DFT results

With r2SCAN, we obtain for Ca3AuIn3Si2 (P-62m) a density of states within about 0.4 eV of the Fermi energy of 0.197 states/eV per atom.
Calculations on Cd_Zn in SrNiCuZn (R3m) (1 of 8 replaced) with HSE06 yield a density of states within about 0.4 eV of the Fermi energy of 0.378 states/eV per atom.